Formula  Symmetry  Functional  Result
K3CeBi3S8  R-3m  r2SCAN+rVV10  energy above the hull (EAH) 25 meV atom⁻¹; cohesion energy 3.78 eV/atom; calculated density 4.44 g cm⁻³; E<sub>form</sub> (SOC) -1.083 eV/atom
AlRh<sub>3</sub>Sc<sub>2</sub>  Cmmm, #65  r2SCAN  width of the hyperbolic region 0.00 eV; absorptive part ε<sub>2</sub> of the interband dielectric function averaged from 800 to 2500 nm 46